{"formula": "CuInO₂ (copper indium oxide)", "sg": "P3m1, #156", "case": "-0.75% biaxial strain in the (0001) plane", "xc": "MACE-MPA-0 (machine-learned potential)", "strain energy Es [meV atom⁻¹]": 0.998, "average of the two in-plane principal stresses (tension taken as positive) [GPa]": -1.479}
{"formula": "CsPbCl₂Br perovskite", "sg": "P4/mmm, #123", "xc": "LDA", "directionally averaged hole effective mass (harmonic mean) [m_0]": 0.159}
{"formula": "Ti₂NbC₂N", "sg": "I4mm, #107", "case": "-1.5% uniaxial strain along [100]", "xc": "PET-OMAD-S (machine-learned potential)", "volume [Å³ per atom]": 10.0}
{"formula": "Eu-Ga compound EuGa₄", "sg": "I4/mmm, #139", "case": "+3% biaxial strain in the (001) plane", "xc": "LDA (VWN)", "remark": "doubtful", "density of electronic states g(E) within roughly 0.2 eV on either side of the Fermi level [states/eV per atom]": 0.428, "spin polarization around the Fermi energy [%]": 28.52}
{"formula": "TiPt₂S₂Se₄", "case": "two-dimensional structure, -2% uniaxial strain along a shortest lattice vector", "xc": "LDA", "remark": "doubtful", "ionisation energy [eV]": 5.66}
{"formula": "hexagonal CdTe", "xc": "PBEsol", "elastic stiffness coefficient c33 [GPa]": 71.53, "elastic stiffness coefficient c44 [GPa]": 11.80, "Poisson's ratio (Voigt–Reuss–Hill average)": 0.352, "longitudinal sound speed in the polycrystalline material [km s⁻¹]": 3.219, "transverse elastic wave velocity in the polycrystal [km s⁻¹]": 1.540, "Debye temperature (elastic) [K]": 158.8, "experiment": "CdTe (cubic, F-43m): Debye temperature 160 K; CdTe (zincblende, F-43m): Poisson's ratio 0.41, longitudinal speed of sound 3.4 km/s (300 K), transverse speed of sound 1.7 km/s (300 K)"}
{"formula": "AuZnP₃ (gold zinc phosphide)", "sg": "C2/m, #12", "case": "-3% uniaxial strain along [100]", "xc": "SevenNet-0 (machine-learned potential)", "volume [Å³ per atom]": 18.8}
{"formula": "Ru2RhNiAl4", "sg": "R-3m", "case": "-2% uniaxial strain along [0001]", "xc": "PBE", "lattice parameter a [Å]": 4.226, "cell length c [Å]": 20.18, "mass density [g/cm³]": 7.529, "avg. NN distance rNN [Å]": 2.497, "shortest Rh–neighbor distance in the first coordination shell [Å]": 2.525, "largest Rh–ligand distance in the first coordination shell [Å]": 2.586}